r2SCAN+D3(BJ) predicts that ordered In<sub>0.5</sub>Ga<sub>0.5</sub>Se in P-6m2 ((0001)-plane biaxial strain: +1.6%) has a hole effective mass m<sub>h</sub>* harmonically averaged over directions of 0.247 m₀, an elastic strain energy of 4.100 meV atom⁻¹ and an average in-plane normal stress (+ tensile, − compressive) of 1.507 GPa.
vdW-DF-cx gives YScIn<sub>2</sub>N<sub>4</sub> (yttrium scandium indium nitride) in Cm (sheared by +4.5% between the [001] and [010] axes) (remark: doubtful) a hole effective mass m<sub>h</sub>* harmonically averaged over directions of 0.565 m₀.
PBE gives ordered Ga<sub>0.5</sub>Al<sub>1.5</sub>O<sub>3</sub> in Cm a hole effective mass m<sub>h</sub>* harmonically averaged over directions of 3.453 m₀.
r2SCAN+rVV10 predicts that ordered AlSe<sub>0.5</sub>S<sub>0.5</sub> in P-6m2 has a hole effective mass m<sub>h</sub>* harmonically averaged over directions of 0.582 m₀.